Within PBEsol, trigonal Zn3S2Se (space group P3m1, no. 156) (under 3 GPa) is found to have a lattice parameter a of 3.806 Å, a cell parameter along the c axis of 9.334 Å, a ρ of 4.810 g cm⁻³, an average distance from each atom to its closest neighbor of 2.309 Å, a distance from sulfur to the closest atom in its first coordination shell of 2.285 Å and a longest S bond length in the first coordination shell of 2.313 Å.
Hf2Zr2C3N (space group R-3m) (+1.6% biaxial strain in the (10-10) plane) was studied in PBE, where its lattice parameter a equals 3.288 Å, its cell parameter along the c axis equals 32.70 Å, its ρ equals 9.484 g cm⁻³, its average distance from each atom to its closest neighbor equals 2.312 Å, its distance from hafnium to the closest atom in its first coordination shell equals 2.315 Å and its longest Hf bond length in the first coordination shell equals 2.379 Å.
Within PBE+U, trigonal FeCoCuF6 (space group P321, no. 150) is found to have a lattice parameter a of 9.059 Å and a cell parameter along the c axis of 4.616 Å.
Within PBE+D3(BJ), trigonal Pt2SSe3 (space group P3m1, no. 156) is found to have a lattice parameter a of 3.725 Å, a cell parameter along the c axis of 9.518 Å, a ρ of 9.569 g cm⁻³ and an average distance from each atom to its closest neighbor of 2.491 Å.
Within PBE, hexagonal Fe3Li2TeO8 (space group P6_3mc, no. 186) (under 1.5 GPa) is found to have a lattice parameter a of 5.921 Å, a cell parameter along the c axis of 9.859 Å, a ρ of 4.848 g cm⁻³, an average distance from each atom to its closest neighbor of 1.954 Å, a distance from oxygen to the closest atom in its first coordination shell of 1.832 Å and a longest O bond length in the first coordination shell of 2.109 Å.
rhombohedral Mg2Ag2CO (space group R3m, no. 160) was studied in PBEsol, where its lattice parameter a equals 3.212 Å, its cell parameter along the c axis equals 29.93 Å, its ρ equals 5.447 g cm⁻³, its average distance from each atom to its closest neighbor equals 2.217 Å, its distance from magnesium to the closest atom in its first coordination shell equals 1.907 Å and its longest Mg bond length in the first coordination shell equals 2.255 Å.
orthorhombic TaTiGeSi3 (space group C222, no. 21) was studied in r2SCAN, where its lattice parameter a equals 4.848 Å, its unit-cell parameter b equals 8.402 Å, its cell parameter along the c axis equals 8.628 Å, its ρ equals 7.289 g cm⁻³, its average distance from each atom to its closest neighbor equals 2.535 Å and its distance from titanium to the closest atom in its first coordination shell equals 2.563 Å.
Pb2NbTiO6 (space group P4/mmm) was studied in LDA, where its lattice parameter a equals 3.955 Å, its cell parameter along the c axis equals 7.902 Å, its ρ equals 8.749 g cm⁻³, its average distance from each atom to its closest neighbor equals 2.113 Å, its distance from titanium to the closest atom in its first coordination shell equals 1.954 Å and its longest Ti bond length in the first coordination shell equals 1.977 Å.
monoclinic CoTl4O3 (space group C2/c, no. 15) was studied in PBE+U, where its lattice parameter a equals 13.75 Å, its unit-cell parameter b equals 6.209 Å, its cell parameter along the c axis equals 10.05 Å and its angle β between the conventional lattice vectors a and c equals 115.0 degrees.
monoclinic Ni3PtGe2Si2 (space group Pm, no. 6) (under 6 GPa) was studied in PBE, where its lattice parameter a equals 5.328 Å, its unit-cell parameter b equals 3.460 Å, its cell parameter along the c axis equals 5.772 Å, its ρ equals 8.937 g cm⁻³, its average distance from each atom to its closest neighbor equals 2.331 Å and its distance from platinum to the closest atom in its first coordination shell equals 2.358 Å.
Within PBE, orthorhombic BiY2SbO7 (space group Imma, no. 74) is found to have a lattice parameter a of 7.506 Å, a unit-cell parameter b of 7.653 Å, a cell parameter along the c axis of 10.82 Å, a ρ of 6.629 g cm⁻³, an average distance from each atom to its closest neighbor of 2.134 Å and a distance from antimony to the closest atom in its first coordination shell of 1.999 Å.
tetragonal Pt2Ni4FeMn (space group P-4m2, no. 115) was studied in PBE, where its lattice parameter a equals 3.699 Å, its cell parameter along the c axis equals 7.398 Å, its ρ equals 12.07 g cm⁻³ and its average distance from each atom to its closest neighbor equals 2.598 Å.